At the r2SCAN+rVV10 level, cadmium indium selenide (CdIn2Se4) (space group P-42m) shows an electron effective mass m* of 0.16 m₀. In the lab, it shows an electron mass of 0.15 m_e (α, 300 K, thermoelectric power).
At the DFT-PBEsol level, CaIr2Si2 (space group I4/mmm) shows a phonon-limited resistivity along the most conductive direction at 300 K of 8.90 μΩ·cm, an electrical resistivity anisotropy ratio (max/min) of 1.53, a resistivity due to phonon scattering at 77 K, calculated with Ziman's formula of 1.46 μΩ·cm, a temperature coefficient of the phonon-limited resistivity at 300 K of 0.39 % per K, a τ_Drude(300 K) of 20.9 fs and a DFT-PBEsol intraband plasma frequency of 4.50 eV.
At the the Bethe-Salpeter equation (on r2SCAN's bands) level, lithium nitride (Li3N) (space group P6/mmm) (gap: HSE06) shows a Bethe-Salpeter binding energy E_b of the first singlet exciton of 0.175 eV, an energy separation from S_1 to the first bright excitonic state of 0.000 meV, a total oscillator strength f_tot of the first bright exciton of 0.63 per nm³ and an oscillator strength f of the lowest-energy bright exciton, maximized over light polarization of 0.9 per nm³.
According to DFT-HSE06, YBi2Se4Cl (space group C2/m) has a theoretical smallest direct gap of 2.32 eV.
At the DFT-r2SCAN level, RbSeO2F (space group Pc) shows a cell volume per atom of 18.4 Å3/atom.
According to DFT-HSE06, SrCd2BrCl5 (space group P3m1) has a theoretical smallest direct gap of 4.42 eV.
According to DD-r2SCANH with spin-orbit coupling, KSr3H3I4 (space group Pmm2) has a theoretical energy band gap of 5.21 eV.
At the DFT-PBEsol level, BaTl2Sb (space group P4/mmm) (wavelength: 532, thickness: 10) shows a minimum plasma energy over polarizations of 3.82 eV, an optical reflectance for 532 nm light of 64 %, a plasmonic quality factor −ε_1/ε_2 at 532 nm of 0.66, a lightness in CIE L*a*b* colour space of 85, an a* of 0.00 and a CIELAB b* of 1.